First-principles data

Ga6HfTa (Fm-3m), NSP calculation by GGA-PBE -> density ρ 9.57 g/cc, crystal binding energy relative to isolated atoms 3.94 eV atom⁻¹, electronic density of states at the Fermi level N(EF) 0.58 per eV per atom